Calculated properties

Crystal; Space group; Case; Theory; Remark; Result; observed
In4As3Sb; I-42m; -; revPBE0; doubtful: the k-mesh, or the interpolation on it, may be too coarse; "calculated maximum gap around the Fermi energy 0.669 eV; calculated gap between the highest occupied and lowest unoccupied levels 0.669 eV"; -
α-quartz O₂Si; -; Li_Si, 16.7% Li doping; WC; doubtful: the cells may differ in a second way, such as a distortion that only some of them made, so their differences needn't come from the stated change; "calculated maximum gap around the Fermi energy 4.300 eV; calculated gap between the highest occupied and lowest unoccupied levels 0.000 eV"; undoped O2Si (quartz, P3121): band gap 9.0 eV (approximate)
Cd3Zn4S4Se3; R3m; neutral Cd vacancy (site 3 of 3), 42-atom cell; HSE06; doubtful: the run may have ended in a false, metastable or unconverged electronic or spin state; "calculated maximum gap around the Fermi energy 1.853 eV; calculated gap between the highest occupied and lowest unoccupied levels 0.000 eV; net spin magnetisation per cell 0.000 μ_B; maximum site-projected spin moment 0.097 μ_B"; -
HfK₂PbSe₄; P2/m; K_Pb⁰, supercell size: 32 atoms; PBEsol; -; "calculated maximum gap around the Fermi energy 0.613 eV; calculated gap between the highest occupied and lowest unoccupied levels 0.000 eV"; -
Ga₄N₃P; Pm; C_N (site 3 of 3), 1-in-12 replacement; HSE06; -; "calculated maximum gap around the Fermi energy 0.341 eV; calculated gap between the highest occupied and lowest unoccupied levels 0.000 eV"; -
chalcopyrite P₂SnZn; I4̄2d; Cu_Zn, 1-in-8 replacement; HSE06; -; "calculated maximum gap around the Fermi energy 1.491 eV; calculated gap between the highest occupied and lowest unoccupied levels 0.000 eV"; undoped P2SnZn (chalcopyrite, I-42d): band gap 1.45 eV
HfLa₂O₅; Cmcm; v_Hf⁰, supercell size: 48 atoms; PBEsol; -; "calculated maximum gap around the Fermi energy 3.359 eV; calculated gap between the highest occupied and lowest unoccupied levels 0.000 eV"; -
Br₄Te; C2/c; v_Br⁰ (2-fold site), supercell size: 30 atoms; DD-r2SCANH; doubtful; calculated maximum gap around the Fermi energy 2.128 eV; -